Calculated properties

- single manganese atom on the (111) face of palladium: transition-state theory on RPBE with PBEsol's prefactor (remark: the same calculation in r2SCAN+rVV10 missed its lab check on barriers; the slab's magnetism may be an artefact; only a scale, as the barrier is under 3 kT) adatom hop rate per path along the easy diffusion direction at 250 °C 2.2e+11 s⁻¹, adatom hop rate per path along the easy diffusion direction at 400 °C 3.8e+11 s⁻¹